Simulation summary

Within PBE+D3, trigonal ordered Ga0.75Al0.25As in P3m1 is found to have a computed band gap of 0.61 eV. Experiment gives Ga0.75Al0.25As (alloy, F-43m) a band gap of 1.81 eV (film, 300 K, direct, reflectivity).

Within PET-OMat-S (machine-learned potential), rhombohedral CrN2Ta in R-3m is found to have a bulk modulus of 281 GPa.

SbAlP2 in R3m was studied in SCAN (remark: doubtful), where its density of states within about 0.2 eV of the Fermi level equals 0.073 states/eV per atom.

Within GGA-PBEsol, trigonal BeCd3S2Se2 in P3m1 (remark: doubtful) is found to have a static permittivity of 9.9.

Within GGA-PBE, cubic AlLi2Rh in F-43m is found to have a density of states within about 0.2 eV of the Fermi level of 0.328 states/eV per atom and a mean Fermi velocity of 7.889 10⁵ m/s.

Within rVV10, orthorhombic ordered W0.5Mo0.5Te2 in Pmmn (uniaxial [001] strain of -1.5%) is found to have a volume of 26.4 Å³ per atom.

monoclinic GeO8Si2Sn in C2 (under biaxial strain of -1.2% in the (100) plane) was studied in GGA-PBE, where its longest distance from Si to its first shell of neighbours equals 1.641 Å and its strain normal to the (100) plane equals 0.535 %.

orthorhombic Ba2O6TiZr in Pmm2 was studied in GGA-PBE, where its volume equals 14.4 Å³ per atom.

Laves phase Bi2Cs in Fd-3m (at the lattice parameters of RbBi2) was studied in AM05+SOC (remark: doubtful: the k-mesh, or the interpolation on it, may be too coarse), where its density of states within about 0.2 eV of the Fermi level equals 0.537 states/eV per atom.

cubic Cu4LuPt in F-43m was studied in LDA, where its lattice constant a equals 6.817 Å, its density equals 13.09 g/cm³ and its mean distance to the nearest neighbour equals 2.541 Å.

Within rev-vdW-DF2, schuetteite (Hg3O6S) in P3121 (+2.4% (0001) biaxial strain, out-of-plane dimension fixed) (remark: doubtful: the gap is so narrow that the bands may be inverted) is found to have a mean electron mass of 0.34 electron masses.

Within GGA-PBEsol, a sheet of Sn3Ge5S4Se4 (+1% biaxial strain in its plane) (remark: doubtful) is found to have an ionization potential of 4.72 eV.

Within MACE-MPA-0 (machine-learned potential), cubic Co4TiW in F-43m (under biaxial strain of +0.75% in the (111) plane) is found to have an energy relative to the unstrained cell of 1.435 meV/atom and a mean in-plane stress, positive in tension of 2.477 GPa.

Within optB88-vdW, tetragonal BiNaO2 in P4mm is found to have an energy of formation of -1.43 eV per atom.

hexagonal C4CrGeTi6 in P-6m2 was studied in GGA-PBE (remark: doubtful), where its net moment equals 0.18 μB per atom.

Within r²SCAN, hexagonal AlInSe3 in P63/mmc (remark: doubtful: it includes the strain energy of another functional's geometry) is found to have an energy of formation of -0.72 eV per atom.